We ran r2SCAN+rVV10 on La3YNi8 [Cm] and found that its electronic density of states near the Fermi level (within about 0.4 eV) is 0.605 states/eV per atom. When AgAuN₂O₆ [P2, #3] is calculated with r²SCAN, the calculated band-gap energy is 1.71 eV. When a freestanding sheet of HfTaSe₂Te₂ [P2/m, #10] (2-layer stack) is calculated with r2SCAN+D3(BJ), the electronic density of states near the Fermi level (within about 0.2 eV) is 0.441 states/eV per atom. When a neutral platinum self-interstitial in RbPtO₆I [P312, #149] (supercell size: 27 atoms) is calculated with r2SCAN+D3(BJ), the calculated width of the largest electronic gap close to EF is 1.015 eV and the calculated electronic gap between occupied and empty levels is 1.015 eV. When MoSeTe [Imm2] is calculated with rVV10, the CBM effective mass is 0.62 m_0. We ran r²SCAN on a (100) slab of CoTeO₃ [Pnma, #62] (slab thickness = 12.0 Å) (remark: not the ground state) and found that its IP is 6.00 eV. When a (112̄0) slab of CoPt₂Ni₃ [P3m1, #156] (slab thickness = 6.6 Å) is calculated with GGA-PBEsol, the mean distance to the closest neighbouring atom is 2.424 Å, the slab thickness between the outermost nuclei is 5.314 Å and the smallest interatomic separation is 2.305 Å. We ran SG4 on a neutral vacant indium site in HfAuIn [I4/mmm, #139] (30 atoms per supercell, pure elements as reference) (remark: doubtful: it includes the strain energy of another functional's geometry) and found that its defect formation energy is 1.61 eV. When a (100) slab of K₂CdSbH [P2₁/m, #11] (slab thickness = 21.2 Å) is calculated with HSE, the E_vac − E_CBM is 0.90 eV. We ran rMS-RPBEl on a (112̄0) slab of YbZn₂As₂ [P3̄m1, #164] (slab thickness = 8.3 Å) (remark: 4f levels left out) and found that its E_vac − E_CBM is 2.98 eV. When HfZrPt₂ [P4mm, #99] is calculated with r²SCAN, the volume per atom is 19.1 Å3/atom. When a zirconium dopant on a scandium site (14-fold site) in Sc₃VRu₄ [P4/mmm, #123] (1 out of 12) is calculated with r²SCAN, the energy of substitution is -0.30 eV. When a (110) slab of TiRuFeAl [F4̄3m, #216] (slab thickness = 4.2 Å) is calculated with r²SCAN (remark: doubtful), the net spin moment is 0.44 Bohr magnetons per atom. When a neutral vacant aluminum site (site 1 of 2) in InAl₃Sb₄ [I4̄2m, #121] (32 atoms per supercell, pure elements as reference) is calculated with GGA-PBEsol, the defect formation energy is 2.38 eV. When a (001) slab of ZrS₂ [Fd3̄m, #227] (slab thickness = 12.9 Å) is calculated with r2SCAN+SOC, the E_vac − E_CBM is 5.25 eV. We ran r²SCAN on an antimony dopant on a tin site (site 2 of 2) in a sheet of HfSn₂PtSe₈ (1 out of 6) and found that its a-axis lattice constant is 3.791 Å, its unit-cell parameter b is 12.93 Å, its z_max − z_min of the atomic positions is 3.218 Å, its ⟨dNN⟩ (dopant site, 6-fold coordination) is 2.760 Å and its relative change in area per atom is 0.360 %.